r²SCAN predicts that CaMg2P2 [P-3m1] (temperature: 300) has a lattice thermal conductivity along the most conductive direction at 300 K (BTE, r2SCAN) of 8.76 W/mK, an average lattice thermal conductivity κL at 300 K without isotope scattering (Boltzmann transport equation, r2SCAN) of 8.65 W/mK, a proportion of heat-carrying phonon scattering due to four-phonon interactions in an r2SCAN BTE calculation at 300 K of 5.7 %, a cutoff MFP giving half of the total lattice thermal conductivity at 300 K by the BTE with the r2SCAN meta-GGA of 29.7 nm, an a-axis lattice thermal conductivity at 300 K (r2SCAN, phonon BTE) of 8.76 W/mK and a r2SCAN lattice thermal conductivity κL in the b direction at 300 K from the phonon Boltzmann equation of 8.76 W/mK. r²SCAN gives Cs2PbSi [No. 112] (temperature: 300) a lattice thermal conductivity along the most conductive direction at 300 K (BTE, r2SCAN) of 0.21 W/mK, an average lattice thermal conductivity κL at 300 K without isotope scattering (Boltzmann transport equation, r2SCAN) of 0.20 W/mK, a proportion of heat-carrying phonon scattering due to four-phonon interactions in an r2SCAN BTE calculation at 300 K of 10.2 %, a cutoff MFP giving half of the total lattice thermal conductivity at 300 K by the BTE with the r2SCAN meta-GGA of 19.6 nm, an a-axis lattice thermal conductivity at 300 K (r2SCAN, phonon BTE) of 0.20 W/mK and a r2SCAN lattice thermal conductivity κL in the b direction at 300 K from the phonon Boltzmann equation of 0.20 W/mK. r²SCAN+rVV10 predicts that Cd2AuGaTe4 [No. 121] (temperature: 300) has a lattice thermal conductivity along the most conductive direction at 300 K (BTE, r2SCAN) of 0.59 W/mK, an average lattice thermal conductivity κL at 300 K without isotope scattering (Boltzmann transport equation, r2SCAN) of 0.59 W/mK, a proportion of heat-carrying phonon scattering due to four-phonon interactions in an r2SCAN BTE calculation at 300 K of 38.2 %, a cutoff MFP giving half of the total lattice thermal conductivity at 300 K by the BTE with the r2SCAN meta-GGA of 8.5 nm, an a-axis lattice thermal conductivity at 300 K (r2SCAN, phonon BTE) of 0.59 W/mK and a r2SCAN lattice thermal conductivity κL in the b direction at 300 K from the phonon Boltzmann equation of 0.59 W/mK. r²SCAN predicts that LaNdO2Te [No. 107] (temperature: 300) has a lattice thermal conductivity along the most conductive direction at 300 K (BTE, r2SCAN) of 9.52 W/mK, an average lattice thermal conductivity κL at 300 K without isotope scattering (Boltzmann transport equation, r2SCAN) of 7.77 W/mK, a proportion of heat-carrying phonon scattering due to four-phonon interactions in an r2SCAN BTE calculation at 300 K of 12.9 %, a cutoff MFP giving half of the total lattice thermal conductivity at 300 K by the BTE with the r2SCAN meta-GGA of 20.7 nm, an a-axis lattice thermal conductivity at 300 K (r2SCAN, phonon BTE) of 9.52 W/mK and a r2SCAN lattice thermal conductivity κL in the b direction at 300 K from the phonon Boltzmann equation of 9.52 W/mK. r²SCAN predicts that PbAs2O6 [No. 193] (temperature: 300) has a lattice thermal conductivity along the most conductive direction at 300 K (BTE, r2SCAN) of 11.88 W/mK, an average lattice thermal conductivity κL at 300 K without isotope scattering (Boltzmann transport equation, r2SCAN) of 9.32 W/mK, a proportion of heat-carrying phonon scattering due to four-phonon interactions in an r2SCAN BTE calculation at 300 K of 5.6 %, a cutoff MFP giving half of the total lattice thermal conductivity at 300 K by the BTE with the r2SCAN meta-GGA of 15.5 nm, an a-axis lattice thermal conductivity at 300 K (r2SCAN, phonon BTE) of 11.88 W/mK and a r2SCAN lattice thermal conductivity κL in the b direction at 300 K from the phonon Boltzmann equation of 11.88 W/mK. r²SCAN gives BeAlAsTe [R3m] (temperature: 300) a lattice thermal conductivity along the most conductive direction at 300 K (BTE, r2SCAN) of 60.41 W/mK, an average lattice thermal conductivity κL at 300 K without isotope scattering (Boltzmann transport equation, r2SCAN) of 64.50 W/mK, a proportion of heat-carrying phonon scattering due to four-phonon interactions in an r2SCAN BTE calculation at 300 K of 10.7 %, a cutoff MFP giving half of the total lattice thermal conductivity at 300 K by the BTE with the r2SCAN meta-GGA of 174.9 nm, an a-axis lattice thermal conductivity at 300 K (r2SCAN, phonon BTE) of 60.41 W/mK and a r2SCAN lattice thermal conductivity κL in the b direction at 300 K from the phonon Boltzmann equation of 60.41 W/mK. r²SCAN predicts that ZnAl2GeN4 [No. 121] (temperature: 300) has a lattice thermal conductivity along the most conductive direction at 300 K (BTE, r2SCAN) of 83.01 W/mK, an average lattice thermal conductivity κL at 300 K without isotope scattering (Boltzmann transport equation, r2SCAN) of 88.20 W/mK, a proportion of heat-carrying phonon scattering due to four-phonon interactions in an r2SCAN BTE calculation at 300 K of 2.6 %, a cutoff MFP giving half of the total lattice thermal conductivity at 300 K by the BTE with the r2SCAN meta-GGA of 335.8 nm, an a-axis lattice thermal conductivity at 300 K (r2SCAN, phonon BTE) of 83.01 W/mK and a r2SCAN lattice thermal conductivity κL in the b direction at 300 K from the phonon Boltzmann equation of 83.01 W/mK. r²SCAN gives La3BiO7 [Cmcm] a lattice thermal conductivity along the most conductive direction at 300 K (BTE, r2SCAN) of 4.30 W/mK.